First-principles data

When a bilayer of α-In2Se3-type Ga2Te3 (fourfold side down) on α-In2Se3-type Ga2Te3 (fourfold side up) in AcBbA CbBaC stacking (stacking order: bottom → top, anions: uppercase) is calculated with rev-vdW-DF2 (remark: not checked against measurements; rough, as the gap is nearly or fully closed; a layer's own planes slip at some shifts, so it may keep its form only by symmetry; sensitive to the choice of valence shells), the energy relative to AcBbA BaAcB stacking is -9.77 meV per unit cell and the interlayer gap Δz between the interfacial atomic planes is 3.325 Å.
When the Mg(Hf)-La(Hf) complex in o-HfO2 in Pca21, no. 29 (lowest-energy configuration for each charge state) is calculated with DD-r²SCAN (remark: the pair may not be bound; not checked against measurements), the defect relaxation volume in charge state -3 at E_F = E_VBM is 16.3 Å3, the trace of the relaxation volume tensor for q = -3, E_F at the CBM is 10.9 Å3, the dE_f/dε_∥ ((001) biaxial strain, tension positive, charge state -3, E_F = E_VBM) is -300 meV/% and the slope of defect formation energy vs. tensile strain, uniaxial stress along [100], charge -3, Fermi level at the valence band edge is -13 meV/%.
When a Zn atom (bonded to 4 O; 3.68 Å from the defect) at an O vacancy (charge +2; the missing O was bonded to 1 Ga and 2 Zn; nearest metals Ga at 1.8 Å, Zn at 2.1 Å, Zn at 2.5 Å, Zn at 3.2 Å and Zn at 3.6 Å) in amorphous Ga-Zn oxide (Ga:Zn = 1:5) is calculated with LAK on r²SCAN geometries (remark: such values missed their lab check; a learned potential made the glass), the ⁶⁷Zn quadrupole coupling C_Q (eQV_zz/h) is -26.2 MHz.
We ran PBEsol ΔSCF on r²SCAN+rVV10 geometries on a C atom (in C5H7O2; bonded to H and 2 C) of reacted acetylacetone (enol) (split into C5H7O2 (on Al) and H (on O)) on hydroxylated α-Al2O3(1-102), with 4.1 terminal OH and 4.1 bridging OH per nm² (coverage 0.82 per nm²) (remark: not checked against measurements; other products may be lower) and found that its C 1s XPS chemical shift vs. C bonded to H and 2 C in the free acetylacetone (Hacac) molecule is -0.66 eV.